Simulation summary

r2SCAN meta-GGA predicts that Nb2TiSi6 (space group C222) has a Debye temperature derived from elastic moduli of 712.5 K.
DFT (PBEsol) gives Cu2Y2O5 (space group C2/m) a Debye temperature derived from elastic moduli of 461.0 K.
DFT (PBEsol) gives Ga2Zn3La2 (space group C2/m) a Debye temperature derived from elastic moduli of 252.4 K.
r2SCAN meta-GGA predicts that ZnCd3STe3 (space group Amm2) has a Debye temperature derived from elastic moduli of 182.9 K.
r2SCAN meta-GGA gives GaTl2Zr (space group Fmmm) a Debye temperature derived from elastic moduli of 233.3 K.
DFT (PBEsol) gives La3Ga2Ge4 (space group C2/m) a Debye temperature derived from elastic moduli of 245.3 K.
PET-OMat-S+D3(BJ) (machine-learned potential) gives ordered In0.5Ga1.5S3 (space group P1) a Debye temperature derived from elastic moduli of 287.5 K.
DFT (PBEsol) predicts that Ir2ZrSi (space group Cmcm) has a Debye temperature derived from elastic moduli of 370.5 K.
r2SCAN meta-GGA gives KMgSbBr4Cl2 (space group C2) a Debye temperature derived from elastic moduli of 143.7 K.
rVV10 predicts that PtSTe (space group Cm) has a Debye temperature derived from elastic moduli of 204.1 K.
PET-MAD-S 1.6 (machine-learned potential) gives In4IrCu (space group P4/mmm) a Debye temperature derived from elastic moduli of 209.2 K.
PET-OMAD-S (machine-learned potential) gives GaInNAs (space group Cm) a Debye temperature derived from elastic moduli of 310.9 K.
DFT (PBEsol) gives Zr3Ti2TaN6 (space group C2/m) a Debye temperature derived from elastic moduli of 687.6 K.
DFT (PBEsol) gives TiCo2NiSi2 (space group P21/m) a Debye temperature derived from elastic moduli of 511.2 K.
SevenNet-l3i5 (machine-learned potential) gives PtPd5Sc2Si (space group Cm) a Debye temperature derived from elastic moduli of 216.9 K.
DFT (PBEsol) predicts that KMgCsTe2 (space group C2/m) has a Debye temperature derived from elastic moduli of 121.1 K.
DFT (PBEsol) predicts that Mo2W3Ge2Si8 (space group C2/m) has a Debye temperature derived from elastic moduli of 625.0 K.
DFT (PBEsol) predicts that BaBiBO4 (space group C2/m) has a Debye temperature derived from elastic moduli of 269.9 K.
DFT (PBEsol) predicts that Cu2ScSi (space group Cmcm) has a Debye temperature derived from elastic moduli of 453.4 K.
DFT (PBEsol) gives SnPd2Pt2 (space group C2/m) a Debye temperature derived from elastic moduli of 221.8 K.
PET-OMat-S (machine-learned potential) gives In3ScC2S2 (space group R-3m) a Debye temperature derived from elastic moduli of 408.7 K.
PET-OMat-S (machine-learned potential) predicts that Ti2CuSi2 (space group C2/m) has a Debye temperature derived from elastic moduli of 559.6 K.
r2SCAN meta-GGA predicts that Hg4Pd3Zr (space group I4/mmm) has a Debye temperature derived from elastic moduli of 162.4 K.
MACE-MPA-0 (machine-learned potential) gives Hf2B3C (space group Imm2) a Debye temperature derived from elastic moduli of 626.0 K.
HSE06 hybrid DFT predicts that YSeS (space group P1) has a Debye temperature derived from elastic moduli of 288.4 K.
r2SCAN meta-GGA predicts that MnP-type zirconium monotelluride has a Debye temperature derived from elastic moduli of 293.9 K.
DFT (PBEsol) predicts that Fe4MnHf5 (space group P4/mmm) has a Debye temperature derived from elastic moduli of 345.6 K.
SevenNet-0 (machine-learned potential) predicts that FeOsP2 (space group Pmc21) (remark: doubtful: it relaxed to a cell whose proportions differ from the given one's by over 8%) has a Debye temperature derived from elastic moduli of 351.7 K.
DFT (PBEsol) gives Zn2Ca3Sr4 (space group C2/m) a Debye temperature derived from elastic moduli of 125.6 K.
DFT (PBEsol) predicts that ZnAgYLa (space group P4mm) has a Debye temperature derived from elastic moduli of 215.4 K.
DFT (PBEsol) predicts that Ti3MoC3 (space group Cmcm) has a Debye temperature derived from elastic moduli of 749.8 K.
DFT (PBEsol) predicts that Mo3WP6As2 (space group Cm) has a Debye temperature derived from elastic moduli of 556.6 K.